When KLiBr2 (Fd-3m) is calculated with HSE06, the calculated electronic band gap is 5.7 eV. When K2Cd(TeO3)2 (R-3m) is calculated with r²SCAN, the total magnetic moment per atom is 0.0 Bohr magnetons per atom. We ran r²SCAN+rVV10 on Tl4SrV2O8 (Pnnm) and found that its calculated electronic band gap is 2.8 eV. When LiLaTa2O7 (I-4m2) is calculated with r²SCAN, of the electrons alone, at long wavelengths, the refractive index (RI) is 2.013 and the birefringence is 0.136. When ThBi3 (Pm-3m) is calculated with r²SCAN+rVV10, the mean atomic volume is 30 Å³/atom. We ran r²SCAN on B4P4N4Se3 (Cm) and found that its theoretical density is 2.30 g cm⁻³, its ΔE vs. competing phases is 21 meV per atom and its cohesive energy of the solid is 5.09 eV atom⁻¹. We ran r²SCAN+rVV10 on Li3AgTe2 (P-4m2) and found that its mean atomic volume is 23 Å³/atom. We ran r²SCAN+rVV10 on C15 LaRu2 (Fd-3m) and found that its theoretical density is 10.13 g cm⁻³, its cohesive energy of the solid is 5.97 eV atom⁻¹ and its N(E_F) is 0.946 per eV per atom. When AgCu2VTe4 (P-42m) is calculated with HSE06, the calculated smallest direct gap is 1.28 eV. We ran r²SCAN+rVV10 on MnAgAs (P4/nmm) and found that its m_e* is 0.13 m_e. We ran HSE06 on Pb2CdTeO6 (R-3) and found that its calculated electronic band gap is 3.4 eV. When CuTh2Te6 (Pm) is calculated with r²SCAN+rVV10, the theoretical density is 7.65 g cm⁻³, the ΔE vs. competing phases is 17 meV per atom, the cohesive energy of the solid is 4.55 eV atom⁻¹ and the N(E_F) is 0.10 per eV per atom. We ran r²SCAN on NaBiTeS (R3m) and found that its formation energy per atom is -0.7 eV atom⁻¹. We ran r²SCAN, of the electrons alone, at long wavelengths on CsCdAsO4 (Cc) and found that its refractive index (RI) is 1.690 and its birefringence is 0.029. When LiCoSi (P4/nmm) is calculated with r²SCAN, the total magnetic moment per atom is 0.0 Bohr magnetons per atom. We ran r²SCAN+rVV10 on B2 thallium bromide and found that its electron density-of-states effective mass is 0.44 m_e, its smallest principal value of the conduction-band effective mass tensor is 0.22 m_e, its m*_e along the heaviest axis is 0.22 m_e, its CB to CB+1 separation ΔE at the CBM k-point is 4.01 eV, its density of states effective mass of holes m_dh is 0.84 m_e and its lowest hole effective mass in any crystal direction is 0.42 m_e. Measurements on TlBr (Pm-3m) find an electron mass of 0.525 m_e (CsCl structure, polaron mass, R point) and a hole mass of 0.7 m_e (cubic, polaron). When CsPt2Se3 (R-3m) is calculated with r²SCAN+rVV10, the formation energy per atom is -0.8 eV atom⁻¹. We ran HSE06, of the electrons alone, at long wavelengths on CsLu(CO3)2 (R-3m) and found that its birefringence is 0.172 and its refractive index (RI) is 1.583. When LiGe2N3 (Cmc21) is calculated with HSE06, the mean atomic volume is 11 Å³/atom. When Ba2PbWO6 (R-3) is calculated with a calculation of effective masses (r²SCAN on HSE06's structure, without spin-orbit coupling), the lowest hole effective mass in any crystal direction is 0.45 m_e, the hole effective mass in the heaviest direction is 0.63 m_e, the separation ΔE between the top valence band and the next lower band at the hole band edge is 1.57 eV, the smallest splitting between the lowest and next conduction bands near the conduction band minimum is 0.34 eV, the minimum VB1–VB2 splitting over states near the VBM is 1.16 eV and the abs(E_c↑ − E_c↓) is 0.00 eV. We ran r²SCAN on beta-erbium disilicate (remark: 4f moments left out) and found that its total magnetic moment per atom is 0.0 Bohr magnetons per atom. When HfGeO4 (hafnium germanate) (I41/a) is calculated with r²SCAN, of the electrons alone, at long wavelengths, the refractive index (RI) is 2.083 and the birefringence is 0.059. When zinc-blende Sn0.5Si0.5 is calculated with r²SCAN+rVV10, the theoretical density is 4.52 g cm⁻³, the ΔE vs. competing phases is 146 meV per atom and the cohesive energy of the solid is 4.00 eV atom⁻¹. When Nb3Au (Pm-3n) is calculated with r²SCAN, the theoretical density is 11.12 g cm⁻³, the cohesive energy of the solid is 5.81 eV atom⁻¹ and the N(E_F) is 1.39 per eV per atom. When Zn3PI3 (R3m) is calculated with GGA-PBE, the mean atomic volume is 31 Å³/atom. We ran r²SCAN, of the electrons alone, at long wavelengths on Be(BF4)F (Cc) and found that its birefringence is 0.010 and its refractive index (RI) is 1.346. We ran r²SCAN on CaSn3 (Pm-3m) and found that its calculated electronic band gap is 0.0 eV. When NaZnP (P4/nmm) is calculated with DD-RSH-CAM with spin-orbit coupling, the calculated excess of the smallest direct bandgap over the fundamental bandgap at the DD-RSH-CAM level is 0.00 eV. We ran r²SCAN on FeNiSi2 (1 0 0) (P21) (ISPIN = 1) and found that its E_surf is 1.8 J/m². When Na2(NO3)Cl (Pnma) is calculated with r²SCAN+rVV10, the total magnetic moment per atom is 0.0 Bohr magnetons per atom. We ran r²SCAN on SrMg2Ag (Cmcm) and found that its theoretical density is 3.74 g cm⁻³, its ΔE vs. competing phases is -4 meV per atom, its cohesive energy of the solid is 2.22 eV atom⁻¹ and its N(E_F) is 0.52 per eV per atom. We ran r²SCAN on ZrCu5 (F-43m) and found that its flat-surface solar absorptance is 38 %, its plasmonic quality factor −ε_1/ε_2 at 633 nm is 0.16, its optical reflectivity at a wavelength of 633 nm is 61 %, its daylight transmittance at a film thickness of 10 nm is 22 %, its polarization contrast in reflectance at 633 nm is 0 points and its avg. imaginary dielectric constant from band-to-band transitions (800–2500 nm) is 47.1.